MgZn$_2$PSb in P4mm
functional: PBE
volume: 22 Å³/atom

rutile-type VF$_2$, +1% biaxial strain in the (001) plane, other dimensions held
functional: PBE
remark: without LO-TO splitting
highest zone-center phonon: 438 cm-1

PdCo$_3$ in Cmmm
functional: PBE
density: 9.659 g/cm³
mean distance to the nearest neighbour: 2.577 Å
lattice constant a: 5.162 Å
lattice constant b: 7.247 Å
lattice constant c: 2.603 Å
mean distance from the Pd site to its 12 nearest neighbours: 2.582 Å

Cd2SeTe in P3m1
functional: PBE0
calculated smallest direct gap: 1.780 eV

HfO$_2$, ultrathin sheet, +2.4% biaxial strain in its plane
functional: PET-MAD-S 1.6 (machine-learned potential)
energy relative to the unstrained cell: 21.53 meV/atom
mean in-plane stress, positive in tension: 4.547 N/m

Zn$_4$SnSiO$_8$ in I-4, -1.5% biaxial strain in the (110) plane
functional: PBEsol
energy relative to the unstrained cell: 2.964 meV/atom
mean in-plane stress, positive in tension: -2.476 GPa

InGaSc$_2$N$_4$ in P3m1, P3m1 order with 20% unlike pairs
functional: rSCAN
calculated band gap: 1.9 eV

ZrCuSi2 in P4/nmm, -2% biaxial strain in the (001) plane
functional: PET-MAD-S 1.6 (machine-learned potential)
volume: 15 Å³/atom

KLaTi$_2$O$_6$ in I-42m
functional: PBEsol
volume: 12 Å³/atom

In5AlP4As2 in P3m1
functional: LDA
electron effective mass: 0.04 m_e

HfNbN$_2$ in P4/mmm
functional: rev-vdW-DF2
volume: 11 Å³/atom

YPt$_2$Ga$_2$ in I4/mmm, -4.5% biaxial strain in the (110) plane
functional: PBE
remark: doubtful
energy relative to the unstrained cell: 16.55 meV/atom

face-centered cubic Pt
functional: PBEsol
bulk modulus: 290 GPa
measured: bulk modulus = 275.3 GPa

Ga4B2N3As3 in Cm, on the lattice of Ga4B2N3Sb3
functional: PBEsol
density of states within about 0.4 eV of the Fermi level: 0.255 states/eV per atom

TaNbVN$_3$ in Pm, -1.2% biaxial strain in the (100) plane
functional: MACE-MPA-0 (machine-learned potential)
volume: 10 Å³/atom

β-MnO$_2$ in P4$_2$/mnm
functional: PBE
remark: not the ground state; doubtful
density of states within about 0.2 eV of the Fermi level: 0.143 states/eV per atom
spin polarisation near the Fermi level: 91.00 %

GaAl4P5 in Cm
functional: PET-OMAD-S+D3(BJ) (machine-learned potential)
formation energy: -0.5 eV/atom

HfNbGe$_2$O$_8$ in I-4m2
functional: LDA
volume: 11 Å³/atom

TaW$_2$Mo$_2$C$_5$ in P3m1
functional: r2SCAN
density of states within about 0.4 eV of the Fermi level: 0.276 states/eV per atom

TiHfCN in R-3m, +2% uniaxial strain along [11-20], other dimensions held
functional: PBE
density of states within about 0.2 eV of the Fermi level: 0.321 states/eV per atom

Ba$_2$TiSnO$_6$ in Pmm2
functional: PBE
calculated smallest direct gap: 2.304 eV

Mn$_2$NiCuSb$_2$ in R3m
functional: PET-OMat-S (machine-learned potential)
volume: 18 Å³/atom

InBNSb in R3m
functional: SCAN
density of states within about 0.2 eV of the Fermi level: 0.115 states/eV per atom

L11 NiCu, -2.4% biaxial strain in the (0001) plane
functional: LDA
remark: doubtful
density of states within about 0.2 eV of the Fermi level: 0.781 states/eV per atom

Sc2GaAl3N6 in Cm, -2% biaxial strain in the (100) plane
functional: PBE
lattice constant a: 9.572 Å
lattice constant b: 4.242 Å
lattice constant c: 5.894 Å
density: 4.723 g/cm³
mean distance to the nearest neighbour: 2.051 Å
shortest distance from Al to its first shell of neighbours: 1.990 Å

Mg$_5$S$_3$SeTe in Imm2, at 8 GPa
functional: PBE
density: 3.355 g/cm³
mean distance to the nearest neighbour: 2.437 Å
mean distance from the Mg site to its 4 nearest neighbours: 2.480 Å

WAs$_2$ in C2/m, on the lattice of NbAs2
functional: r²SCAN+rVV10
density of states within about 0.2 eV of the Fermi level: 0.424 states/eV per atom

Cd$_2$SSe in P-6m2, +2.4% biaxial strain in the (0001) plane
functional: HSE06
calculated band gap: 0.6 eV

Ta in Im-3m
functional: LDA
density of states within about 0.2 eV of the Fermi level: 1.282 states/eV per atom
mean Fermi velocity: 6.338 10⁵ m/s

Sn2GeSi in R3m, +1.2% biaxial strain in the (0001) plane
functional: PBE
lattice constant a: 4.397 Å
lattice constant c: 21.15 Å
density: 4.757 g/cm³
mean distance to the nearest neighbour: 2.658 Å
shortest distance from Sn to its first shell of neighbours: 2.635 Å
longest distance from Sn to its first shell of neighbours: 2.692 Å

Sn3Ge7 in R3m, +2.25% biaxial strain in the (0001) plane
functional: PBEsol
volume: 28 Å³/atom

In$_3$GaAl$_2$N$_6$ in Cm
functional: HSE06@PBE
calculated band gap: 1.8 eV